r2SCAN gives Ta1 Ti3 Zn1 in C2/m, #12 an average Bader charge of Ti of 0.77 e, an average Bader charge of Ta of -1.17 e and an average Bader charge of Zn of -1.14 e.
HSE06 predicts that Cu1 Mn1 S2 in Pmma, #51 has a calculated bandgap Eg for a single spin orientation of 1.38 eV.
r2SCAN predicts that Ba1 Ga1 Ni1 Zn2 in P4/mmm, #123 has an optical absorption per unit volume of a small spherical particle in water between 400 and 700 nm of 13 μm²/μm³ and an optical absorption per unit volume of a small spherical particle in water between 700 and 1350 nm of 4.4 μm²/μm³.
r2SCAN gives Ag4 Ba1 S3 in Cmcm, #63 an Ag–S nearest-neighbor distance of 2.48 angstrom and a Ba–S nearest-neighbor distance of 3.22 angstrom.
r2SCAN+U predicts that VSb4O12 in P1 has a V–O nearest-neighbor distance of 1.80 angstrom and a Sb–O nearest-neighbor distance of 1.88 angstrom.
r2SCAN+rVV10 predicts that I6 Na2 Pu1 Tl1 in R3, #146 has a separation of the two highest valence bands in the VBM spin channel of 0.13 eV and an energy separation between the spin-up and spin-down valence-band maxima of 0.50 eV.
r2SCAN gives Hf2 N3 S3 Ti4 in C2/c, #15 a density of states at the Fermi energy including spin-orbit interaction of 0.42 per eV per atom and an E_coh with spin-orbit coupling of 6.21 eV per atom.
r2SCAN gives Mg1 Nb2 Pd9 in P4/mmm, #123 a Drude plasma energy ħΩ_p of 2.09 eV, a vF,rms of 3.47 ×10⁵ m/s, a bulk resistivity × electron mean free path of 46.3 ×10⁻¹⁶ Ω m², a min. plasma freq. of 1.52 eV, a largest intraband plasma frequency of 2.33 eV and a product of resistivity and electron mean free path along the most favourable axis of 36.5 ×10⁻¹⁶ Ω m².
r2SCAN predicts that Ba8InGa2 in C2/m has a density of states at the Fermi energy of 0.52 per eV per atom.
r2SCAN+rVV10 gives Hg2SnF6 in P-1 an effective mass of electrons of 0.57 m_e.
HSE06 gives Cd1 Mn1 O6 Pt1 in P-31c, #163 a calculated energy gap of 0.23 eV.
r2SCAN+U gives CaTi2O4-type iron(II) chromite a Pugh's ductility index (B/G) of 2.30, a P-wave velocity VP of 7.73 km s⁻¹, a shear wave velocity of 4.06 km s⁻¹, an average elastic wave velocity vm of 4.54 km s⁻¹, a Debye temperature (ΘD) of 636 K and a theoretical minimum κL of 2.0 W m⁻¹ K⁻¹. Measurements on FeCr2O4 (Fd-3m) find a longitudinal speed of sound of 8.65 km/s (298 K). Measurements on FeCr2O4 (chromite, Fd-3m) find a Debye temperature of 695 K (from elastic constants).
r2SCAN predicts that Ca2 Ir1 Rh3 Si4 in P-4m2, #115 has an imaginary part of the interband dielectric function at 3 eV of 9.4 and an imaginary part of the interband dielectric function at 5 eV of 5.5.
r2SCAN shifted to the HSE06 gap+SOC gives Y2PoO2 in I4/mmm a calculated E_onset − Eg of 0.70 eV, a direct-transition absorption onset at α = 10 × 10⁴ cm⁻¹ of 2.74 eV, a direct contribution to the absorption coefficient at 589 nm of 4.9 per μm and a theoretical maximum power conversion efficiency of a 0.5 μm thick solar cell from direct absorption of 14.0 %.
r2SCAN+rVV10 predicts that As1 Se1 Sn3 Te1 in P21/m, #11 has a perceptual lightness L* of 82, a redness (a*) of -3, a color parameter b* of -2 and a CIE 1976 a,b chroma of 3.
HSE06 predicts that F4 Hg1 Rb1 in C2/c, #15 has a largest magnitude of the magnetisation integrated over one Hg-centred atomic sphere of 0.35 μB and a largest magnitude of the magnetisation integrated over one F-centred atomic sphere of 0.18 μB.